DFT results

Task: estimate the HSE06 ΔSCF result for a Ga atom (bonded to 4 N at 1.95 to 1.97 Å; 1.6 Å into the Al0.25Ga0.75N from the interface at the N face (000-1) of Al0.25Ga0.75N) in a stack of Al0.25Ga0.75N(0001) with an overlayer of Al2O3 (remark: atoms' shifts narrowly missed their lab check; one small model of the interface; the glass has partly ordered).
Answer: core-level Ga 2p binding-energy shift (relative to the mean line inside the Al0.25Ga0.75N) 0.07 eV

Q: What does r2SCAN ΔSCF give for a Ga atom (neighbours O at 1.84, 1.86, 1.88 and 1.88 Å; nearest metal In at 2.93 Å; 2.84 Å from the defect) at interstitial H (charge +1; as a hydroxyl; nearest metals Ga at 2.5 Å, Zn at 2.5 Å, Zn at 2.7 Å, Ga at 2.7 Å and Ga at 2.8 Å) in amorphous-phase InGaZnO4 (remark: not checked against measurements; a learned potential made the glass; includes a lasting rearrangement of the glass; without the cell's charged background, about 0.2 eV higher per unit of positive charge)?
A: The core-level Ga 2p binding-energy shift (relative to its element's mean in the defect-free film) is 0.61 eV.

Task: estimate the r2SCAN ΔSCF result for a Ga atom (neighbours O at 1.92, 1.94, 1.98 and 2.02 Å; H at 1.58 Å; nearest metal Ga at 3.00 Å; 1.58 Å from the defect) at interstitial H (charge -1; as H on metal; nearest metals Ga at 1.6 Å, Ga at 2.5 Å, Ga at 2.6 Å, Ga at 2.8 Å and Ga at 3.7 Å) in amorphous-phase Ga2O3 (remark: not checked against measurements; a learned potential made the glass; usually not the lowest form at this charge; includes a lasting rearrangement of the glass; without the cell's charged background, about 0.2 eV higher per unit of positive charge).
Answer: core-level Ga 2p binding-energy shift (relative to its element's mean in the defect-free film) -0.47 eV

Q: What does LAK ΔSCF on r2SCAN geometries give for a Ga atom (neighbours O at 1.89, 1.98, 2.06 and 2.18 Å; H at 1.65 Å; nearest metal Zn at 2.81 Å; 1.65 Å from the defect) at interstitial H (charge -1; as H on metal; nearest metals Ga at 1.6 Å, Zn at 2.0 Å, Ga at 2.6 Å, Ga at 2.9 Å and Ga at 3.0 Å) in a-In–Ga–Zn–O with cation ratio In:Ga:Zn = 1:3:2 (remark: not checked against measurements; a learned potential made the glass; usually not the lowest form at this charge; without the cell's charged background, about 0.2 eV higher per unit of positive charge)?
A: The core-level Ga 2p binding-energy shift (relative to its element's mean in the defect-free film) is -0.08 eV.

Q: What does LAK ΔSCF on r2SCAN geometries give for a Ga atom (with a share of the trapped electrons; neighbours O at 1.83, 1.90 and 1.95 Å; nearest metal Ga at 2.38 Å; 2.29 Å from the defect) at an O vacancy holding one H (charge -1; as H on metal; the missing O was bonded to 3 Ga; nearest metals Ga at 1.8 Å, Ga at 1.9 Å, Ga at 2.3 Å, Zn at 3.1 Å and Zn at 3.2 Å) in amorphous GaZnO_x (Ga/Zn = 1/1) (remark: not checked against measurements; a learned potential made the glass; metals trap two of the electrons, and in HSE06 such forms are almost never as stable as charge +1; without the cell's charged background, about 0.2 eV higher per unit of positive charge)?
A: The core-level Ga 2p binding-energy shift (relative to its element's mean in the defect-free film) is -0.47 eV.

Task: estimate the HSE06 ΔSCF on r2SCAN geometries result for the complex formed by a fluorine interstitial defect and sulfur at the nitrogen position in wurtzite GaN (P6_3mc) (charge 0, atom: Ga with 3 N at 1.92 to 1.93 Å and 1 S at 2.28 Å, 2.3 Å from the defect) (remark: such values missed their lab check, which had only other elements).
Answer: core-level Ga 2p binding-energy shift (relative to the perfect crystal) 0.34 eV

Q: What does HSE06 ΔSCF on r2SCAN geometries give for a hydrogen interstitial defect in CuAu-I ordered InGaAs2 (P-4m2) (In and Ga in alternate (001) planes (the real alloy is mostly random), charge +1, atom: Ga with 3 As at 2.41 to 2.43 Å, 2.0 Å from the defect) (remark: such values missed their lab check, which had only other elements; one k-point can split like atoms by about 0.3 eV)?
A: The core-level Ga 2p binding-energy shift (relative to the perfect crystal) is 0.75 eV.

Task: estimate the LAK ΔSCF on r2SCAN geometries result for a Ga atom (neighbours O at 1.79, 1.83, 1.88 and 1.90 Å; nearest metal In at 2.91 Å) in a-In–Ga–Zn–O with cation ratio In:Ga:Zn = 1:2:1 (defect-free, quenched sample 3) (remark: not checked against measurements; a learned potential made the glass).
Answer: core-level Ga 2p binding-energy shift (relative to its element's mean in the defect-free film) -0.04 eV

Q: What does LAK ΔSCF on r2SCAN geometries give for a Ga atom (with a share of the trapped electrons; neighbours O at 1.86, 1.89 and 1.97 Å; nearest metal In at 2.77 Å; 1.41 Å from the defect) at an O vacancy holding one H (charge -1; as H on metal; the missing O was bonded to 1 In and 2 Ga; nearest metals Ga at 1.4 Å, In at 1.9 Å, Ga at 2.1 Å, In at 3.4 Å and Ga at 3.5 Å) in amorphous In-Ga-Zn oxide (In:Ga:Zn = 1:4:1) (remark: not checked against measurements; a learned potential made the glass; metals trap two of the electrons, and in HSE06 such forms are almost never as stable as charge +1; without the cell's charged background, about 0.2 eV higher per unit of positive charge)?
A: The core-level Ga 2p binding-energy shift (relative to its element's mean in the defect-free film) is -0.86 eV.

Task: estimate the r2SCAN ΔSCF result for a Ga atom (neighbours O at 1.83, 1.86 and 1.89 Å; H at 1.61 Å; nearest metal In at 3.02 Å; 1.61 Å from the defect) at an O vacancy holding two H (charge 0; as two H on metals; the missing O was bonded to 1 In, 1 Ga and 1 Zn; nearest metals Zn at 1.9 Å, Ga at 1.9 Å, In at 2.3 Å, Zn at 3.4 Å and Zn at 3.5 Å) in a-In–Ga–Zn–O with cation ratio In:Ga:Zn = 5:1:6 (remark: not checked against measurements; a learned potential made the glass).
Answer: core-level Ga 2p binding-energy shift (relative to its element's mean in the defect-free film) 0.08 eV

Q: What does HSE06 ΔSCF on r2SCAN geometries give for a Ga atom (neighbours O at 1.83, 1.84, 1.85 and 1.97 Å; nearest metal In at 2.90 Å) in a-In–Ga–Zn–O with cation ratio In:Ga:Zn = 2:1:2 (defect-free, quenched sample 3) (remark: not checked against measurements; a learned potential made the glass)?
A: The core-level Ga 2p binding-energy shift (relative to its element's mean in the defect-free film) is -0.19 eV.

Task: estimate the r2SCAN ΔSCF result for a Ga atom (neighbours O at 1.80, 1.82, 1.85 and 1.94 Å; nearest metal Zn at 2.67 Å; 3.08 Å from the defect) at an O vacancy (charge +2; the missing O was bonded to 2 Ga and 1 Zn; nearest metals Zn at 2.6 Å, Ga at 3.0 Å, Zn at 3.1 Å, Ga at 3.1 Å and In at 3.1 Å) in a-In–Ga–Zn–O with cation ratio In:Ga:Zn = 1:1:4 (remark: not checked against measurements; a learned potential made the glass; includes a lasting rearrangement of the glass; without the cell's charged background, about 0.2 eV higher per unit of positive charge).
Answer: core-level Ga 2p binding-energy shift (relative to its element's mean in the defect-free film) 0.17 eV